First-principles data

Calculations on BaSr3Pt2 in C2/m with r2SCAN+rVV10 yield a nearest-neighbour bond length d(Sr–Pt) of 2.97 Å and a nearest-neighbour bond length d(Ba–Pt) of 3.05 Å.
Calculations on Se₂O₂F₂ in C2 with r2SCAN+rVV10 yield a nearest-neighbour bond length d(Se–O) of 1.65 Å and a nearest-neighbour bond length d(Se–F) of 1.80 Å.